Calculated properties

## the reaction SiF* → F* + Si* on Si-terminated NiSi2(111)
RPBE//rev-vdW-DF2 results
remark: not checked against measurements
reaction energy (each species adsorbed separately): -0.66 eV

## elementary step CCH2CH2CCCH2CHC* + * → CCH2CH2CCCHCHC* + H* on Ru(0001)
RPBE//rev-vdW-DF2 results
remark: not checked against measurements
reaction energy (each species adsorbed separately): -0.02 eV

## otherwise H-covered Si(110), reaction BH2* + H* → BH* + H2(g) (elimination from an adsorbed fragment; the group's H leaves with the other site's H, and its B atom bonds to that site) at two bonded surface atoms (Si-BH2 and Si-H), 1.25 nm² cell
rev-vdW-DF2//r2SCAN+rVV10 results
remark: not checked against measurements
reaction energy (to the separated products): 1.76 eV
reaction energy (to the adsorbed products, before desorption): 1.71 eV
desorption energy of the gaseous product: 0.04 eV

## AlH* → Al* + H* on Cu(111)
r2SCAN+rVV10//rev-vdW-DF2 results
remark: this method puts whole depositions too far uphill
reaction energy (each species adsorbed separately): 0.21 eV

## surface reaction CCCCHO(ads) + O(ads) → CCCCO(ads) + OH(ads) on Mo(110)
RPBE//rev-vdW-DF2 results
remark: not checked against measurements
reaction energy (each species adsorbed separately): 1.38 eV

## β-Mo2N(001) surface reaction Mo(NH2)F4(ad) + H(ad) → Mo(NH2)F3(ad) + HF(ad) (Mo/N termination)
RPBE//rev-vdW-DF2 results
remark: this method puts whole depositions too far uphill
reaction energy (each species adsorbed separately): 1.13 eV

## bare W(110), reaction Hf(NMe2)4 → C8H23HfN4* + H* (by C-H scission; Hf(NMe2)4 = tetrakis(dimethylamido)hafnium) at a full inhibitor layer of methoxytrimethylsilane (bound by SiMe3(OMe) → SiC4H11O* + ½ H2; 2.7 per nm²), 1.48 nm² cell
optB88-vdW//r2SCAN+rVV10 results
remark: not checked against measurements
reaction energy (from the separated reactants to the adsorbed products): 0.21 eV

## Ta(NH3)I* decomposition to TaI* and NH3* over the N-terminated (10-11) facet of epsilon-TaN
rev-vdW-DF2 results
remark: this method puts whole depositions too far uphill
reaction energy (each species adsorbed separately): -0.27 eV

## amorphous Si3N4 surface terminated with 4.3 NH2 and 4.3 NH per nm², etch step (*N)3Si(NH2) + HF(g) + HF(g) → (*N)2SiF(NH2) + *NH + HF(g) (HF breaking the Si-N back bond, with a second HF as the proton's relay), Si center with Si-N distances of 1.72, 1.75, 1.77 and 1.77 Å before reaction, 1.77 Å bond cleaved, 1.16 nm² simulation cell
HSE06-D3(BJ)//r2SCAN+rVV10 results
remark: not checked against measurements; its edge-sharing tetrahedra may be unusually reactive; one patch of a glass that a learned potential made; one site of one small amorphous model; the surface is metastable, as it has a lower form
reaction energy (from the separated reactants to the separated products): -1.05 eV

## surface reaction WOCl4(ads) + SiCl3(ads) → WOCl3(ads) + SiCl4(ads) on Si-terminated tetragonal WSi2(112)
rev-vdW-DF2 results
remark: this method puts whole depositions too far uphill; the surface itself rearranges
reaction energy (each species adsorbed separately): 0.33 eV

## elementary step PF3* + * → PF2* + F* on Ir(111)
r2SCAN+rVV10//rev-vdW-DF2 results
remark: not checked against measurements
reaction energy (each species adsorbed separately): 0.59 eV

## Co (0001), bare, reaction WCl5 → WCl4* + Cl*, 0.84 nm² supercell
RPBE//r2SCAN+rVV10 results
remark: not checked against measurements; its electronic state is in doubt
reaction energy (from the separated reactants to the adsorbed products, with the surface annealed): -1.85 eV

## Rh(111) + 1.0 O nm⁻² (terrace), etch step *Rh + *O → RhO(g) (the Rh is an adatom, and takes O from the terrace), 0.99 nm² surface cell
r2SCAN+rVV10 results
remark: not checked against measurements; its electronic state is in doubt; r2SCAN+rVV10's magnetism here may be an artefact
reaction energy (to the adsorbed products, before desorption): 0.20 eV

## clean TiN(100), reaction [C4H9S]* + WCl5 → Cl* + [C4H9S]WCl4 at a full inhibitor layer of butanethiol (bound by BuSH → C4H9S* + ½ H2; 5.6 per nm²), less one molecule per cell,, 1.78 nm² supercell
rev-vdW-DF2//r2SCAN+rVV10 results
remark: not checked against measurements; other bonds change too; the reference layer relaxed to a lower form
reaction energy (from the separated reactants to the separated products): 0.05 eV

## amorphous Si40O40N18C10H14 cell representing SiOCN with 11 at.% H, reaction Si-C + H2 → Si-H + H-C of one molecule with one Si-C bond, scissile bond of 1.98 Å chosen to give a low-energy product, attacked Si center bearing 3 O and 1 C, departing C bearing 2 H and 2 Si, angled 101°, 102° and 140° from that bond
r2SCAN on r2SCAN+rVV10 geometries results
remark: the same calculation in r2SCAN+rVV10 missed its lab check on reaction energies; the glass is a bond-switching model
reaction energy (from the free gas and the empty glass, negative if favourable): -2.05 eV

## a-Ta2O5 slab with 4.7 surface OH per nm², reaction Ru(acac)2(CO)2 → Ru(acac)(CO)2* + acac* (Ru(acac)2(CO)2 = bis(acetylacetonato)dicarbonylruthenium), 1.27 nm² supercell
HSE06-D3(BJ)//r2SCAN+rVV10 results
remark: not checked against measurements; one patch of a glass that a learned potential made; the slab has a lower form
reaction energy (from the separated reactants to the adsorbed products, with the surface annealed): -0.52 eV